Computed values

Crystal; Symmetry; Case; Functional; Remark; Result; observed
marcasite FeTe2; Pnnm; -; r²SCAN; -; "vibrational free energy F_vib at T = 50 K 32 meV per atom; vibrational free energy F_vib at T = 100 K 29 meV per atom; vibrational free energy F_vib at T = 200 K 12 meV per atom; vibrational free energy F_vib at T = 298 K -16 meV per atom; vibrational free energy F_vib at T = 600 K -144 meV per atom; vibrational free energy F_vib at T = 1000 K -373 meV per atom"; -
half-Heusler MgNiSb; F-43m; -; r²SCAN; -; "vibrational free energy F_vib at T = 50 K 33 meV per atom; vibrational free energy F_vib at T = 100 K 30 meV per atom; vibrational free energy F_vib at T = 200 K 13 meV per atom; vibrational free energy F_vib at T = 298 K -15 meV per atom; vibrational free energy F_vib at T = 600 K -143 meV per atom; vibrational free energy F_vib at T = 1000 K -372 meV per atom"; -
SrCa3Sn2; Pmc21; -; HSE06 with spin–orbit coupling; -; "undoped Seebeck coefficient at 300 K -192 μV/K; undoped Seebeck coefficient at 600 K -120 μV/K; undoped Seebeck coefficient at 900 K -120 μV/K"; -
NiTiF₆; R3̄, No. 148; -; r2SCAN+U and HSE06; -; maximum polar LO phonon wavenumber 730 cm^-1; -
wurtzite InP; P63mc; -; r2SCAN and r2SCAN+rVV10; -; "no 3.031; n (E ∥ c) 3.073"; InP (F-43m): refractive index 3.21 (approximate), refractive index 3.45 (at the band-gap energy)
PbCdO₃; Pnma, No. 62; negative charge carriers (e⁻); HSE06 with spin–orbit coupling; -; "thermopower at 900 K for a doping level of 1e+18 cm⁻³ -356 μV/K; thermopower at 900 K for a doping level of 1e+19 cm⁻³ -210 μV/K; thermopower at 900 K for a doping level of 1e+20 cm⁻³ -73 μV/K"; -
Sr2PtAlO6; P-1; -; r²SCAN; -; "average phonon frequency 328 cm^-1; Debye temp. (from avg. phonon frequency) 629 K; width of the widest forbidden frequency range between phonon bands 137 cm^-1; zero-point vibrational energy (ZPVE) 61.0 meV per atom; specific heat at constant volume at 298 K 0.401 J g⁻¹ K⁻¹"; -
palladium(II) selenite (PdSeO₃); Pnma, No. 62; temperature: 600 K; r²SCAN; -; "Λ_median of heat-carrying phonons 15 nm; median group velocity vg of the heat carriers 2.4 km s⁻¹; median τ of heat-carrying phonons 5.7 ps"; -
clinopyroxene cobalt metagermanate; -; -; HSE; -; "electronic contribution to the dielectric constant 3.67; refractive index n 1.92; double refraction 0.053; below-gap reflectance 0.099; electronic polarizability volume 6.23 Å³ per formula unit"; -
LiLa(CO3)2; C2/c; at 300 K; r²SCAN; -; "phonon frequency below which 50% of the heat is carried for a grain size of 100 nm 64 cm^-1; phonon frequency below which 90% of the heat is carried for a grain size of 100 nm 199 cm^-1"; -
YRhF₆; R3̄, No. 148; -; r²SCAN; without LO-TO splitting; highest optical phonon frequency at Γ 608 cm^-1; -
Ba3Sc2MoO9; P-3m1; holes; r2SCAN with spin–orbit coupling; -; "thermopower at 300 K for a doping level of 1e+18 cm⁻³ 702 μV/K; thermopower at 300 K for a doping level of 1e+19 cm⁻³ 505 μV/K; thermopower at 300 K for a doping level of 1e+20 cm⁻³ 318 μV/K; thermopower at 300 K for a doping level of 1e+21 cm⁻³ 161 μV/K"; -
cubic cesium tin tribromide; Pm3̄m, No. 221; -; r2SCAN+rVV10; -; V/N 38 Å³ per atom; -
CdCo(AsO₄)(OH); Pnma, No. 62; -; r2SCAN+U; -; "√⟨u²⟩ per Cartesian component for Cd at 298 K 0.132 Å; √⟨u²⟩ per Cartesian component for Co at 298 K 0.081 Å; √⟨u²⟩ per Cartesian component for H at 298 K 0.143 Å; √⟨u²⟩ per Cartesian component for As at 298 K 0.075 Å; √⟨u²⟩ per Cartesian component for O at 298 K 0.107 Å"; -
Sn₆SiO₈; P6₃mc, No. 186; negative charge carriers (e⁻); r2SCAN with spin–orbit coupling; -; "peak τ-scaled power factor σS²/τ at 300 K 11 ×10¹⁰ W/(m K² s); peak τ-scaled power factor σS²/τ at 600 K 28 ×10¹⁰ W/(m K² s); peak τ-scaled power factor σS²/τ at 900 K 38 ×10¹⁰ W/(m K² s)"; -
BaAg₂Sn₂; I4/mmm, No. 139; -; r²SCAN; -; "pressure coefficient of the highest-frequency mode 6.2 cm-1/GPa; γi of the highest-frequency mode 2.20; minimum Grüneisen coefficient of vibrational modes with wavenumbers of at least 50 cm-1 2.0; K 54 GPa"; -